Computed values

A free-standing 2D crystal of Janus SnSSe (P3m1) (N = 3 layers) was studied in HSEsol (remark: doubtful), where its ionization energy equals 6.91 eV.
SnGe₂O₆ (001) (C2/c) (t_film = 10.6 Å) was studied in DFT (r2SCAN), where its ionization energy equals 7.51 eV.